Calculated properties

amorphous SiO2 surface bearing 4.1 OH groups per nm², reaction O-H* + Mo(C6H6)2 → O-Mo(C6H6)(C6H6·H)* at a full inhibitor layer of (dimethylamino)trimethylsilane (bound by SiMe3(NMe2) + H* → SiC3H9* + C2H7N; 2.8 per nm²), less one molecule per cell,, 1.45 nm² supercell, gas pressure 10 Pa; transition-state theory on optB88-vdW//r²SCAN+rVV10 (remark: not checked against measurements; one patch of a glass that a learned potential made; the slab has a lower form; with estimated vibrations); Arrhenius activation energy referenced to the adsorbed state at 250 °C 1.98 eV; log10 of the surface reaction rate constant relative to the adsorbed state, k in s⁻¹, T = 250 °C -7.0; log10 of the rate constant of the reverse reaction in s⁻¹ at 250 °C 1.0
a-Si3N4 surface bearing 4.3 NH2 groups and 4.3 NH groups per nm², reaction N-H* + TiCl4 → N-TiCl3* + HCl at a full inhibitor layer of acetylacetone (enol) (bound by Hacac + NH2* → C5H7O2* + NH3; 3.4 per nm²), less one molecule per cell,, 1.16 nm² supercell, gas pressure 10 Pa; transition-state theory on optB88-vdW//r²SCAN+rVV10 (remark: not checked against measurements; its edge-sharing tetrahedra may be unusually reactive; one patch of a glass that a learned potential made; the slab has a lower form; with estimated vibrations); Arrhenius activation energy referenced to the adsorbed state at 250 °C 2.05 eV; log10 of the surface reaction rate constant relative to the adsorbed state, k in s⁻¹, T = 250 °C -6.7; log10 of the rate constant of the reverse reaction in s⁻¹ at 250 °C 11.4; log10 of the reaction probability at 250 °C -14.3
amorphous Al2O3 surface bearing 7.2 OH groups per nm², reaction O-H* + GeH4 → O-GeH3* + H2, 1.11 nm² supercell, gas pressure 10 Pa; transition-state theory on r²SCAN+rVV10 (remark: this method missed its lab check on sticking probabilities; a higher saddle may lie on the way; a lower path may exist; includes a surface proton's move; one patch of a glass that a learned potential made; other bonds change too; the slab has a lower form); Arrhenius activation energy referenced to the adsorbed state at 250 °C 1.56 eV; log10 of the pre-exponential factor for the reaction from the adsorbed state in s⁻¹ at 250 °C 10.8; log10 of the surface reaction rate constant relative to the adsorbed state, k in s⁻¹, T = 250 °C -4.2
clean Ru(0001), reaction Ta(NtBu)(NMe2)3 → C10H26N4Ta* + H* (by C-H scission; Ta(NtBu)(NMe2)3 = (tert-butylimido)tris(dimethylamido)tantalum) at a full inhibitor layer of (dimethylamino)trimethylsilane (bound by SiMe3(NMe2) → SiC5H14N* + ½ H2; 1.9 per nm²), 1.57 nm² supercell, gas pressure 10 Pa; transition-state theory on rev-vdW-DF2//r²SCAN+rVV10 (remark: not checked against measurements; an unconfirmed saddle; the inhibitors move aside, over an unknown barrier; with estimated vibrations); Arrhenius activation energy referenced to the adsorbed state at 250 °C 0.83 eV; log10 of the surface reaction rate constant relative to the adsorbed state, k in s⁻¹, T = 250 °C 0.9; log10 of the rate constant of the reverse reaction in s⁻¹ at 250 °C 7.4; log10 of the reaction probability at 250 °C -18.4